SnBi2SrS6 (R3, no. 146) by HSE06 => theoretical minimum direct band gap 2.13 eV, theoretical electronic band gap E_g with SOC included 1.31 eV, theoretical smallest same-k valence-to-conduction gap with SOC 1.46 eV
Mn4Sr7O12 (P21/c, no. 14) by r2SCAN+U => theoretical minimum direct band gap 2.29 eV
InCu2TlS4 (I-4, no. 82) by HSE06 => theoretical minimum direct band gap 0.48 eV, theoretical electronic band gap E_g with SOC included 0.48 eV, theoretical smallest same-k valence-to-conduction gap with SOC 0.48 eV
TcSeS (F-43m, no. 216) by HSE06 => theoretical minimum direct band gap 0.97 eV, theoretical electronic band gap E_g with SOC included 0.55 eV
InAcTe2 (R-3m, no. 166) by r2SCAN+rVV10 => theoretical minimum direct band gap 1.48 eV, theoretical electronic band gap E_g with SOC included 0.74 eV
RbHo2Cu3S5 (Cmcm) by HSE06 (remark: 4f levels left out) => theoretical minimum direct band gap 2.51 eV
UBaCsO4 (I4mm, no. 107) by r2SCAN+U => theoretical minimum direct band gap 2.33 eV, theoretical electronic band gap E_g with SOC included 1.93 eV
C4H14Cl2N2 (P21/c, no. 14) by HSE06 => theoretical minimum direct band gap 7.03 eV, theoretical electronic band gap E_g with SOC included 6.81 eV
AgLiRb2F6 (Fm-3m, no. 225) by HSE06 => theoretical minimum direct band gap 2.77 eV
Nb3O5 (Cc) by HSE06 => theoretical minimum direct band gap 0.81 eV
Ga2Ag2Se3S (C2, no. 5) by HSE06 => theoretical minimum direct band gap 1.65 eV, theoretical electronic band gap E_g with SOC included 1.62 eV
NpPt3Rb2S6 (Fmmm, no. 69) by HSE06 => theoretical minimum direct band gap 2.09 eV
Cs2AsTe3 (P21/c) by HSE06 => theoretical minimum direct band gap 1.52 eV, theoretical electronic band gap E_g with SOC included 1.36 eV, theoretical smallest same-k valence-to-conduction gap with SOC 1.46 eV
NaTmMo2O8 (I-4) by HSE06 (remark: 4f levels left out) => theoretical minimum direct band gap 4.55 eV
C14H14Cl2N2O4 (P-1, no. 2) by HSE06 => theoretical minimum direct band gap 4.92 eV, theoretical electronic band gap E_g with SOC included 4.92 eV
cubic caesium silver indium chloride by HSE06 => theoretical minimum direct band gap 2.37 eV, theoretical electronic band gap E_g with SOC included 2.35 eV
SrBa3Ge2O8 (P-3m1, no. 164) by HSE06 => theoretical minimum direct band gap 5.82 eV, theoretical electronic band gap E_g with SOC included 5.80 eV
Pb2AgLiF6 (R-3, no. 148) by HSE06 => theoretical minimum direct band gap 5.03 eV, theoretical electronic band gap E_g with SOC included 4.69 eV, theoretical smallest same-k valence-to-conduction gap with SOC 4.75 eV
NaBa4Ru3O12 (P63mc) by HSE06 => theoretical minimum direct band gap 2.30 eV
AsPSe3 (Ima2) by HSE06 => theoretical minimum direct band gap 2.19 eV, theoretical electronic band gap E_g with SOC included 1.91 eV
RuNaCsBr6 (C2, no. 5) by HSE06 => theoretical minimum direct band gap 1.78 eV
C7H5BrN2S (P-1, no. 2) by HSE06 => theoretical minimum direct band gap 4.60 eV, theoretical electronic band gap E_g with SOC included 4.55 eV
NiTlKF6 (P-31c, no. 163) by HSE06 => theoretical minimum direct band gap 4.05 eV, theoretical electronic band gap E_g with SOC included 3.96 eV
La3MnInS7 (P63) by HSE06 => theoretical minimum direct band gap 3.15 eV